When tetragonal HfTiWN3 in I4mm is calculated with PBEsol, the energy of formation is -1.26 eV per atom. When rhombohedral LiGeP in R3m is calculated with PBEsol, the shear modulus (Hill average) is 27.31 GPa, the Young's modulus (Hill average) is 67.83 GPa, the elastic constant C11 is 124.9 GPa, the elastic constant C12 is 24.39 GPa and the elastic constant C13 is 19.98 GPa.